We ran DD-RSH-CAM on an O interstitial defect in cubic cadmium telluride and found that its distance from the O atom to its nearest neighbour, Te (charge 0) is 1.88 Å and its distance from the O atom to its nearest neighbour, Cd (charge -2) is 2.22 Å.